* Cl$_{6}$GdIn (space group C2): r²SCAN+rVV10 mean atoms-in-molecules (AIM) charge on Gd 2.11 e, mean atoms-in-molecules (AIM) charge on In 1.74 e, mean atoms-in-molecules (AIM) charge on Cl -0.64 e
* AuBiO$_{2}$ (space group P2$_{1}$/m): r2SCAN meta-GGA incompressibility 62 GPa
* Cs$_{2}$I$_{6}$InV (space group C2/m): r²SCAN+U+rVV10 electron DOS mass m$_{de}$ 2.9 m0, effective conduction band density of states (300 K) 1.3e+20 cm⁻³, E(next same-spin CB) − E(lowest CB) 0.77 eV, effective hole mass 0.49 m0, valence-band density-of-states effective mass 0.92 m0, N$_{v}$ at 300 K 2.2e+19 cm⁻³
* Ti$_{3}$Zr$_{4}$ (space group P6$_{3}$/m): r2SCAN meta-GGA mean atomic volume 20.8 Å3/atom
* Ba2(O2)F2 (space group C2/m): r2SCAN meta-GGA elastic stiffness constant C$_{46}$ -1.1 GPa
* CdPrTl (space group P6$_{3}$/mmc): r2SCAN meta-GGA net magnetisation without the 4f contribution 0.28 μB per formula unit, magnetic polarization J with 4f moments omitted 0.040 T, Fermi-level spin polarization in percent (4f moments excluded) -29
* P$_{2}$Zn$_{3}$ (space group Ia$\bar{3}$): r²SCAN shifted to the HSE06 gap α at 589 nm (direct transitions only) 2.2 per μm, ideal solar cell efficiency η (thickness L = 0.5 μm, direct absorption) 10.3 %
* Cu$_{2}$F$_{2}$H$_{3}$KO$_{8}$P$_{2}$ (space group C2/m): r²SCAN+U 3p-projected electron count per P site in the occupied bands 1.1, occupied P 3p band centre relative to the VBM -5.30 eV, 2p-projected electron count per O site in the occupied bands 5.1, occupied O 2p band centre relative to the VBM -3.30 eV, 2p-projected electron count per F site in the occupied bands 5.6, occupied F 2p band centre relative to the VBM -5.66 eV
* As$_{4}$PY$_{5}$ (space group I4/m): r2SCAN meta-GGA mean atoms-in-molecules (AIM) charge on Y 1.84 e, mean atoms-in-molecules (AIM) charge on As -1.82 e, mean atoms-in-molecules (AIM) charge on P -1.89 e
* TlCu2Se2 (space group I4/mmm): r2SCAN meta-GGA real part of the dielectric function at 633 nm 10, optical dielectric constant (imaginary part, 633 nm) 3.3
* BaFe$_{3}$Ge$_{2}$ (space group P6$_{3}$/mmc): r2SCAN meta-GGA unsigned quadrupole coupling constant (QCC) of Ge 1.80 MHz, highest Ge NQR frequency 0.299 MHz
* Cs$_{5}$NpS$_{6}$ (space group C2/m): HSE06 hybrid DFT calculated minimum direct energy gap 1.87 eV, calculated E$_{gap}$ with SO coupling 1.49 eV, calculated minimum direct band gap with spin-orbit coupling 1.54 eV
* CmPt$_{2}$Sn (space group P6$_{3}$/mmc): r2SCAN meta-GGA mean Bader volume per curium atom 19.0 Å3, average Bader volume per Pt atom 22.6 Å3, average Bader volume per Sn atom 19.2 Å3
* AlMg$_{30}$NiO$_{32}$ (space group P4/mmm): r²SCAN+U unsigned quadrupole coupling constant (QCC) of Al 1.95 MHz, highest Al NQR frequency 0.585 MHz
* CMnSc$_{2}$Zn (space group P4/mmm): r2SCAN meta-GGA mean interband ε″ (800–2500 nm) 17
* Na$_{2}$O$_{3}$U (space group C2/m): r²SCAN+U electron effective mass along b 4.0 m0, electron m* (∥ a) 4.1 m0
* ZrPdSb (space group Pnma): r2SCAN meta-GGA optical absorption per unit volume of a small spherical particle in water between 400 and 700 nm 13 μm²/μm³, optical absorption per unit volume of a small spherical particle in water between 700 and 1350 nm 5.2 μm²/μm³
* LaSc$_{5}$ (space group R32): r2SCAN meta-GGA magnetization M 0.21 Bohr magnetons per atom
* AlK$_{3}$Se$_{3}$ (space group P2$_{1}$/c): r²SCAN + spin-orbit coupling spin-splitting energy ΔE (VB) 0.00 meV, VB spin-splitting coefficient α 0.00 eV Å, spin splitting of the conduction band 0.00 meV, conduction band spin splitting parameter α$_{c}$ 0.00 eV Å
* Ba$_{2}$GaMg$_{6}$Pd (space group R$\bar{3}$m): r2SCAN meta-GGA 5d-projected local density of states at the Fermi level per eV per barium atom 0.90, 4d-projected local density of states at the Fermi level per eV per palladium atom 0.11, 4s-projected local density of states at the Fermi level per eV per gallium atom 0.029, 4p-projected local density of states at the Fermi level per eV per gallium atom 0.36
* AlGeSe$_{3}$ (space group P$\bar{3}$1m): r²SCAN+rVV10 electron DOS mass m$_{de}$ 0.19 m0, effective conduction band density of states (300 K) 2e+18 cm⁻³, energy separation to the next conduction band 0.67 eV, effective hole mass 1.0 m0, valence-band density-of-states effective mass 4.5 m0, N$_{v}$ at 300 K 2.4e+20 cm⁻³
* GeLiO$_{5}$U (space group C2/c): r²SCAN+U first-neighbor distance r(Ge–O) 1.75 Å, first-neighbor distance r(Li–O) 1.96 Å, first-neighbor distance r(U–O) 2.11 Å
* Eu$_{3}$H$_{12}$Ir$_{2}$ (space group P$\bar{3}$m1): r2SCAN meta-GGA effective mass of electrons 1.00 m0
* GaKSb$_{4}$ (space group Pnma): r²SCAN+rVV10 ΔE$_{hull}$ 0.0 meV per atom, cohesive energy of the solid 2.83 eV/atom, ρ$_{calc}$ 5.08 g cm⁻³, DFT+SOC formation energy -0.305 eV/atom